According to HSE06 hybrid DFT, oxygen vacancy (V_O) close to the interface between amorphous La2O3 and amorphous SiO2 (site in the amorphous La2O3 film, 2.9 Å off interface 2, CN = 4 (La)) (remark: one site in one model; the glass itself may hold the carrier; includes a wider rearrangement of the stack; the carrier is trapped on other atoms nearby; not converged with the cell's size; this method missed its lab check) has a Fermi level above the amorphous La2O3 VBM at which charge states +1 and 0 have equal formation energy of 4.35 eV, a separation between the amorphous La2O3 conduction-band edge and the +1/0 trap level, EC − Et of 0.38 eV, a Fermi level above the amorphous SiO2 VBM at which charge states +1 and 0 have equal formation energy of 6.46 eV and a separation between the amorphous SiO2 conduction-band edge and the +1/0 trap level, EC − Et of 1.01 eV. At the HSE06 hybrid DFT level, oxygen vacancy (V_O) close to the interface between amorphous La2O3 and amorphous HfO2 (site in the amorphous La2O3 film, 3.5 Å off interface 1, CN = 4 (La)) (remark: one site in one model; a metastable level; the glass itself may hold the carrier; a lower electronic state wasn't relaxed; includes a wider rearrangement of the stack; not converged with the cell's size; this method missed its lab check) shows a Fermi level above the amorphous La2O3 VBM at which charge states -1 and -2 have equal formation energy of 4.32 eV, a separation between the amorphous La2O3 conduction-band edge and the -1/-2 trap level, EC − Et of 0.40 eV, a Fermi level above the amorphous HfO2 VBM at which charge states -1 and -2 have equal formation energy of 5.03 eV and a separation between the amorphous HfO2 conduction-band edge and the -1/-2 trap level, EC − Et of 0.53 eV.